Q: What does LDA on r2SCAN+rVV10 geometries give for a shorted capacitor of tetragonal (P4mm) BaTiO3 (001) between SrO-ended SrRuO3(001) electrodes (21 cation planes thick, ending in TiO2, cubic perovskite SrRuO3 strained to fit the film, abrupt single-domain model) (remark: the same calculation in HSE06 missed its lab check; a band edge may be pinned at the Fermi level)?
A: The electron barrier height for polarization directed away from the interface is 0.85 eV, the electron SBH at the interface on the head side of the polarization vector is 0.08 eV, the hole barrier height for polarization directed away from the interface is 0.91 eV and the p-type Schottky barrier with polarisation pointing towards the interface is 1.68 eV.

Task: estimate the LDA on r2SCAN+rVV10 geometries result for a shorted metal-ferroelectric-metal structure of Pca2_1 Hf0.5Zr0.5O2(001) with W(110) as top and bottom electrodes (8 cation planes thick, ordered alloy, bcc W strained to fit the film, single domain, polarization counted from cubic fluorite, with Si in place of all the outermost cations at its top interface, polarized away from the top interface) (remark: the same calculation in HSE06 missed its lab check; an interface reacted).
Answer: electron barrier height for polarization directed away from the interface 1.42 eV, electron SBH at the interface on the head side of the polarization vector 1.68 eV, hole barrier height for polarization directed away from the interface 2.64 eV and p-type Schottky barrier with polarisation pointing towards the interface 2.39 eV

Task: estimate the PBEsol with a finer k-mesh on r2SCAN+rVV10 geometries result for a shorted thin-film capacitor of wurtzite-structured AlN(0001) with Ti-terminated TiN(111) as top and bottom electrodes (10 cation layers, mismatch taken up by straining the rock-salt TiN, abrupt interfaces, no domain walls) (remark: the same calculation in HSE06 missed its lab check; sensitive to spin).
Answer: electron barrier height for polarization directed away from the interface 1.80 eV, electron SBH at the interface on the head side of the polarization vector 2.12 eV, hole barrier height for polarization directed away from the interface 2.43 eV and p-type Schottky barrier with polarisation pointing towards the interface 2.11 eV

Task: estimate the r2SCAN+rVV10 result for a polar orthorhombic Hf0.5Zr0.5O2(001) thin film (space group Pca2_1) with cobalt-terminated CoSi2(001) top and bottom electrodes shorted together (film: 8 cation layers of ordered alloy, electrodes: fluorite-type CoSi2 strained to film, model: abrupt and single-domain, polarization reference: cubic fluorite) (remark: the same calculation in HSE06 missed its lab check; the electrode is strained by up to 5.1%).
Answer: electron barrier height for polarization directed away from the interface 1.58 eV, electron SBH at the interface on the head side of the polarization vector 2.77 eV, hole barrier height for polarization directed away from the interface 3.05 eV and p-type Schottky barrier with polarisation pointing towards the interface 1.86 eV

Task: estimate the PBEsol on r2SCAN+rVV10 geometries result for a shorted capacitor of polar (Pca21) ZrO2 (001) between VO2-ended SrVO3(001) electrodes (8 cation planes thick, cubic perovskite SrVO3 strained to fit the film, abrupt single-domain model, polarization counted from cubic fluorite) (remark: the same calculation in HSE06 missed its lab check; the electrode is strained by up to 6.3%; an electrode reconstructed; sensitive to spin).
Answer: electron barrier height for polarization directed away from the interface 1.04 eV, electron SBH at the interface on the head side of the polarization vector 2.11 eV, hole barrier height for polarization directed away from the interface 2.82 eV and p-type Schottky barrier with polarisation pointing towards the interface 1.75 eV

Q: What does HSE06 band edges on the r2SCAN+rVV10 line-up give for the short-circuited Ru/wz-ZnO/Ru heterostructure with all layers (0001)-oriented (8 cation planes thick, hcp Ru strained to fit the film, abrupt single-domain model) (remark: this method missed its lab check; carriers spilled into the film in r2SCAN+rVV10, so barriers and fields reflect a pinned band edge, not the interface)?
A: The electron barrier height for polarization directed away from the interface is -0.30 eV, the electron SBH at the interface on the head side of the polarization vector is 0.77 eV, the hole barrier height for polarization directed away from the interface is 2.85 eV and the p-type Schottky barrier with polarisation pointing towards the interface is 1.78 eV.

Task: estimate the PBEsol with a finer k-mesh on r2SCAN+rVV10 geometries result for (0001)-oriented wurtzite Al0.67Sc0.33N between shorted (111)-oriented aluminum electrodes (monodomain ferroelectric 12 cation layers thick, fcc Al strained to be commensurate with it, less abundant cation ordered into zigzag chains, sharp interfaces) (remark: the same calculation in HSE06 missed its lab check; an electrode reconstructed).
Answer: electron barrier height for polarization directed away from the interface 0.66 eV, electron SBH at the interface on the head side of the polarization vector 0.84 eV, hole barrier height for polarization directed away from the interface 2.18 eV and p-type Schottky barrier with polarisation pointing towards the interface 2.00 eV

Q: What does LDA on r2SCAN+rVV10 geometries give for tetragonal (P4mm) PbZr0.5Ti0.5O3(001) sandwiched between short-circuited Cu(001) electrodes (17 cation planes thick, ending in PbO, ordered alloy, fcc Cu strained to fit the film, single domain) (remark: the same calculation in HSE06 missed its lab check; an interface reacted)?
A: The electron barrier height for polarization directed away from the interface is 0.85 eV, the electron SBH at the interface on the head side of the polarization vector is 0.70 eV, the hole barrier height for polarization directed away from the interface is 1.48 eV and the p-type Schottky barrier with polarisation pointing towards the interface is 1.63 eV.